Ca2ZrO4 (Ruddlesden-Popper), stress-free, space group Pbca, the ideal Ruddlesden-Popper cell's axes a ≤ b / DFT-LDA (remark: the same calculation in r2SCAN+rVV10 missed its lab check) / soft-mode frequency along a 100 cm-1 / soft-mode frequency along b 100 cm-1 / soft-mode frequency along c 199 cm-1 / soft-mode share of the ionic permittivity along a 0.13 / soft-mode share of the ionic permittivity along b 0.13 / soft-mode share of the ionic permittivity along c 0.27